Simulation summary

We ran r2SCAN on a Ga atom (bonded to 5 O; 3.90 Å from the defect) at interstitial H (charge -1; as H on metal; nearest metals In at 1.8 Å, Ga at 1.9 Å, Ga at 2.6 Å, In at 2.7 Å and Ga at 3.2 Å) in amorphous InGaO_x (In/Ga = 1/2) (remark: not checked against measurements; a learned potential made the glass; usually not the lowest form at this charge; without the cell's charged background, about 0.2 eV higher per unit of positive charge; with the core hole its sign may differ) and found that its ΔEB(Ga 1s, initial state) with respect to the pristine-film Ga average is -0.40 eV and its initial-state ΔBE(Ga 1s) vs. the same atom without the defect is -0.05 eV.
When the band of the Ge-H stretch of GeH bonded to three Ge (2 modes per cell) at the reacting site after the step B2H6(g) → BH3* + BH3(g) (at two bonded surface atoms (bare Ge and bare Ge)) on H/Ge(110) (H-capped everywhere but the reacting site) (A_cell = 1.4 nm²) is calculated with r²SCAN+rVV10 (remark: not checked against measurements; the product may have lower forms), the IR intensity per cell with the field normal to the surface is 23 km/mol.
When an unsupported Ø 0.99 nm nanowire with [110] axial orientation, made of Ni (Fm-3m) (18 atoms per unit cell, T = 300 K, transport along the wire axis) is calculated with RPBE on rescaled PBEsol geometries (remark: not checked against measurements), the ballistic-limit conductance (chemical potential shift Δμ = -0.2 eV) is 15.1 G₀, the ballistic-limit conductance (chemical potential shift Δμ = -0.1 eV) is 15.0 G₀, the ballistic-limit conductance (chemical potential shift Δμ = +0.1 eV) is 14.9 G₀ and the ballistic-limit conductance (chemical potential shift Δμ = +0.2 eV) is 14.9 G₀.
We ran HSE06-D3(BJ)//r²SCAN+rVV10 on the reaction Mg(C5H5)2(g) + NH2* → NH(MgC5H5)* + C5H6(g) (exchange with a surface group; the two bonds swap partners) at a surface In atom on otherwise uncovered (10-10) surface of InN (neighbouring N atom carrying H, lateral cell area 1.61 nm²) (remark: not checked against measurements; a higher saddle may lie on the way; a lower path may exist; the saddle covers only a later part of the step; the saddle covers only part of the step; the surface rearranged as it relaxed) and found that its reverse activation energy from the adsorbed products is 1.41 eV.
When the reaction O-H* + O-Zr(NMe2)3* → (O)2Zr(NMe2)2* + HNMe2 (later ligand exchange; following O-H* + Zr(NMe2)4 → O-Zr(NMe2)3* + HNMe2; the grafted Zr is bonded to two O and one OH of the surface) on hydroxylated m-HfO2(001) (7.6 bridging OH nm⁻²) (lateral cell size 1.06 nm²) is calculated with transition-state theory on HSE06-D3(BJ)//r²SCAN+rVV10 (remark: r2SCAN+rVV10 missed its lab check on barriers), the log₁₀(k/s⁻¹) for barrier crossing at 100 °C is 7.0, the log₁₀(k/s⁻¹) for barrier crossing at 200 °C is 8.1, the log₁₀(k/s⁻¹) for barrier crossing at 300 °C is 8.9 and the log₁₀(k/s⁻¹) for barrier crossing at 400 °C is 9.4.
We ran HSE06 on r²SCAN geometries on the O atom (of those within 4 Å) whose 1s level changes most at interstitial H (charge -1) in amorphous InZnO_x (In/Zn = 1/1) (remark: such values missed their lab check; a learned potential made the glass; some sites may ionize in a larger cell; some sites aren't minima in HSE06; some sites include a lasting rearrangement of the glass; most sites probably have a lower form) and found that its average absolute ¹⁷O quadrupole coupling constant C_Q for 29 sites is 3.75 MHz, its smallest magnitude of C_Q = e²qQ/h for ¹⁷O among 29 sites is 1.42 MHz, its maximum magnitude of the ¹⁷O quadrupolar coupling constant C_Q over 29 sites is 6.18 MHz, its 1σ spread in the magnitude of C_Q(¹⁷O) across 29 sites is 1.31 MHz, its mean magnitude of the ¹⁷O quadrupolar coupling constant C_Q over the 4 sites coordinated by 2 In and 1 Zn is 5.17 MHz and its mean magnitude of the ¹⁷O quadrupolar coupling constant C_Q over the 5 sites coordinated by 2 In and 2 Zn is 2.93 MHz.
We ran rev-vdW-DF2 on the reaction Si2H6* → SiH3SiH2* + H* on Si-terminated NbSi2(10-12) precovered with 3.9 N(CH3)2 per nm² (lateral cell area: 1.53 nm²) (remark: this method missed its lab check on clean surfaces' barriers; the surface itself rearranges; the layer rearranges into a higher form than its reference, and a lower one may exist; an adsorbed state may be short-lived) and found that its reverse barrier referenced to the products adsorbed separately is 1.00 eV.
We ran r²SCAN on HSE06 geometries on Sb on N's site in wurtzite AlN (P63mc) (charge +1, spin 1/2, about C3v symmetry, nucleus: Al with 4 N at 1.85 to 1.95 Å and 1 Al at 2.61 Å, 4.73 Å from the atom with the most spin, mean of 3 alike) (remark: the sign means little, as η is near 1) and found that its ²⁷Al CQ is -7.03 MHz.